{"compound": "La2Ni2Al", "space_group": "Cmmm", "method": "r2SCAN meta-GGA", "interband ε2 (0.5 eV)": 71, "interband ε2 (0.75 eV)": 40, "interband ε2 (1 eV)": 36, "interband ε2 (1.25 eV)": 32, "interband ε2 (1.5 eV)": 27, "interband ε2 (2 eV)": 22}
{"compound": "SbSe", "space_group": "Imm2", "method": "r2SCAN+rVV10", "interband ε2 (3 eV)": 23, "interband ε2 (5 eV)": 6.0}
{"compound": "Al5Zn12La2", "space_group": "R-3m", "method": "r2SCAN meta-GGA", "interband ε2 (0.5 eV)": 88, "interband ε2 (0.75 eV)": 74, "interband ε2 (1 eV)": 60, "interband ε2 (1.25 eV)": 51, "interband ε2 (1.5 eV)": 42, "interband ε2 (2 eV)": 38}
{"compound": "ScCu2Rb2S4", "space_group": "C2/m", "method": "r2SCAN meta-GGA", "interband ε2 (0.5 eV)": 9.1, "interband ε2 (0.75 eV)": 5.9, "interband ε2 (1 eV)": 1.0, "interband ε2 (1.25 eV)": 0.65, "interband ε2 (1.5 eV)": 0.21, "interband ε2 (2 eV)": 1.5}